Computed values

rev-vdW-DF2 run on Al(CH₃)Cl₂_ads on molybdenum (321) (remark: this method missed its lab check on binding energies; some starts fell apart, so it may be short-lived) finished: Gibbs free energy change on adsorption (harmonic) at 200 °C and 10 Pa = -1.76 eV, Gibbs free energy change on adsorption (harmonic) at 300 °C and 10 Pa = -1.48 eV, Gibbs free energy change on adsorption (harmonic) at 400 °C and 10 Pa = -1.21 eV